Calculated properties

| compound | case | method | remark | interlayer relaxation between cation layers 7 and 8 relative to the bulk (numbered from the surface with the higher vacuum level) [%] |
|---|---|---|---|---|
| a free-standing (011) film of 8 cation layers cut from monoclinic (P21/c) Hf0.5Zr0.5O2 | Hf and Zr in alternate planes, with 1 HF taken up on each face per 38 Å² cell | r²SCAN+rVV10 | not checked against measurements; sensitive to the arrangement of H | -8.0 |